crystal; case; method; remark; shortest Sn-Sn distance within the cluster [Å]; shortest distance to a surface H atom [Å]; net Bader charge on the cluster [e]; net Hirshfeld spin moment on the cluster [μB]; adhesion energy against the free cluster frozen in this shape (positive if bound) [eV]
Sn_4 on Ru(0001) with every fcc hollow filled by H; most stable three-dimensional or standing geometry; r²SCAN+rVV10; the heaped form may be barely stable, or a saddle; 2.92; 2.20; 1.39; 0.0; 4.86